DFT results

Formula & System & Method & Remark & Solute contribution to the specific grain boundary resistance [fΩ m²] & Resistance–area product (RA) [fΩ m²] & Electron reflection coefficient R (mean) [%] & Landauer conductance per unit area [×10¹⁵ S/m²] \\
\hline
C at the Σ13(431)[$\bar{1}$11] symmetric tilt GB in bcc Mo & interstitially segregated, 0.99 solute atoms per square nanometre & LAK + Landauer transport & the same calculation in r2SCAN missed its lab check on pure metals' clean boundaries; may not be converged & 0.001 & 0.863 & 49.6 & 0.5746 \\